Calculated properties

ZnSnPb2Te4 (space group R-3m) | OFR2 | calculated E_gap: 0.00 eV
Al4Se4TeS (space group Pmm2), -3% biaxial strain in the (100) plane | r2SCAN meta-GGA (remark: doubtful) | hole effective mass (harmonic mean over directions): 0.648 m₀
NiRu3Zr2Si2Ge (space group Amm2) | vdW-DF2 | electronic density of states near the Fermi level (within about 0.2 eV): 0.637 states/eV per atom
Cr4BC (space group P4/mbm) | HSE06 hybrid DFT | electronic density of states near the Fermi level (within about 0.4 eV): 0.511 states/eV per atom
TiRu4Mo3 (space group I4/mmm) | WC | electronic density of states near the Fermi level (within about 0.2 eV): 0.847 states/eV per atom
Zr2Si3Ge (space group Amm2) | r2SCAN meta-GGA | volumetric mass density: 5.487 g/cc | ⟨d_NN⟩: 2.608 Å | lattice parameter a: 3.691 Å | b: 3.712 Å | lattice parameter c: 14.99 Å | ⟨d_NN⟩ (Zr site, 10-fold coordination): 2.836 Å
Co3Ni (space group R-3m), +1.5% biaxial strain in the (0001) plane | OFR2 | calculated E_gap: 0.00 eV
CuGa3 (space group Cmmm) | r2SCAN meta-GGA (remark: doubtful: it relaxed to a cell whose proportions differ from the given one's by over 8%) | E_f: 0.11 eV atom⁻¹
SnCuHf (space group P6_3/mmc) | r2SCAN meta-GGA (remark: doubtful: the k-mesh, or the interpolation on it, may be too coarse) | electronic density of states near the Fermi level (within about 0.2 eV): 0.326 states/eV per atom
Ga2InAg3Se6 (space group I-4) | SOGGA11 | calculated minimum direct band gap: 1.074 eV
Ba3Cd2P4 (space group C2/m) | HSE06 hybrid DFT | electronic density of states near the Fermi level (within about 0.2 eV): 0.216 states/eV per atom
Nb2TaSr4LiO12 (space group I4/mmm) | MS1 (remark: doubtful: it includes the strain energy of another functional's geometry) | E_f: -2.97 eV atom⁻¹
α-krypton difluoride (space group I4/mmm), at 4 GPa | HSE06+D3 | volume change: -19.79 %
NbY3O7 (space group Pnma) | HSE06 hybrid DFT | K_0: 138 GPa
CaSrO4 (space group C2/m) | SCAN (remark: doubtful) | CBM effective mass: 0.72 m₀
RuCaBaBO6 (space group F-43m) | r2SCAN meta-GGA (remark: not the ground state) | magnetic moment per atom: 0.30 μB/atom
AgLiMnAsTe4 (space group I-4) | HSE06 hybrid DFT | largest on-site spin moment: 4.391 μ_B
Pb2ScNbO6 (lead scandium niobate) (space group C2/m) | vdW-DF-cx (remark: doubtful: it includes the strain energy of another functional's geometry) | E_f: -2.55 eV atom⁻¹
K4Cd4As2BiSb (space group I4mm) | HSE06 hybrid DFT | lattice parameter a: 6.677 Å | lattice parameter c: 16.44 Å | volumetric mass density: 4.922 g/cc | ⟨d_NN⟩: 3.096 Å | shortest K nearest-neighbour distance: 3.513 Å | largest K–ligand distance in the first coordination shell: 3.815 Å
InCu2RhSc4 (space group R-3m), at 16 GPa | GGA-PBEsol | atomic volume: 15.7 Å³ per atom
ZrSrTeO6 (space group P312), at 9 GPa | TPSS | CBM effective mass: 0.56 m₀
Ag6AsPO8 (space group R3), -3% biaxial strain in the (10-10) plane | LC-ωPBE (remark: doubtful: the cells may differ in a second way, such as a distortion that only some of them made, so their differences needn't come from the stated change) | calculated E_gap: 7.07 eV
Ba2Zn2Ge (space group C2/c), on the lattice of Ba2Zn2Sn | r2SCAN+SOC (remark: doubtful) | electronic density of states near the Fermi level (within about 0.2 eV): 0.620 states/eV per atom
Cd3GeS3Te (space group Amm2), -4.5% biaxial strain in the (001) plane, other dimensions held | HSE06 hybrid DFT | calculated minimum direct band gap: 2.194 eV | hole effective mass (harmonic mean over directions): 0.489 m₀ | mean biaxial stress (tension positive): -5.551 GPa
MgCd3S2Se2 (space group Cmmm), +0.5% uniaxial strain along [010] | GGA-PBEsol | calculated E_gap: 0.00 eV
beta-oxygen, at 1.5 GPa | TPSS | magnetic moment per atom: 1.00 μB/atom
Zn2Ge2Sb3P (space group C2) | HSE06 hybrid DFT | calculated E_gap: 0.76 eV
MnCuIn2S4 (space group Fmm2) | HSE06 hybrid DFT | calculated E_gap: 0.00 eV
ErCsS2 (space group R-3m) | HSE06 hybrid DFT | atomic volume: 28.7 Å³ per atom
SnNiN2 (space group I-42d) | r2SCAN meta-GGA | volumetric mass density: 6.679 g/cc | ⟨d_NN⟩: 1.987 Å | lattice parameter a: 4.628 Å | lattice parameter c: 9.536 Å | ⟨d_NN⟩ (Ni site, 4-fold coordination): 1.947 Å
YCaPTe (space group R3m), on the lattice of CaLaPTe | r2SCAN meta-GGA | C33: 77.43 GPa | C44: 30.69 GPa | Poisson's ratio (Voigt–Reuss–Hill average): 0.180 | v_L (polycrystal): 4.540 km s⁻¹ | transverse sound velocity v_t of the polycrystalline aggregate: 2.835 km s⁻¹ | Debye temperature derived from elastic moduli: 298.8 K
C20H28O4 (space group P-1) | DD-PBE0 | calculated E_gap: 5.78 eV